First-principles data

Ru₁₁Mo (space group R32, No. 155), +0.5% uniaxial strain parallel to [11̄00] by vdW-DF -> DOS within ~0.4 eV of E_F 0.924 states/eV per atom
GaAlP2 (space group P3m1) by DFT-PBEsol -> G_VRH 47.89 GPa, Hill-averaged Young's modulus 121.3 GPa, single-crystal elastic constant C11 157.5 GPa, single-crystal elastic constant C12 58.45 GPa, single-crystal elastic constant C13 41.66 GPa